| Crystal | Symmetry | measured | Functional | Result |
|---|---|---|---|---|
| SrBi₂O₆ | P-31m | optical gap = 2.0 eV (diffuse reflectance) | r2SCANh | theoretical band gap 2.7 eV |
| Cu3In | I4/mmm | - | G0W0@r2SCAN | hot-electron lifetime at 2 eV (G0W0) 20.3 fs; G0W0 electron inelastic scattering length at 2 eV 22.0 nm; G0W0 electron inelastic scattering length at 5 eV 5.0 nm; G0W0 hole lifetime at 2 eV 26.4 fs; G0W0 hole inelastic mean free path at 2 eV 6.7 nm |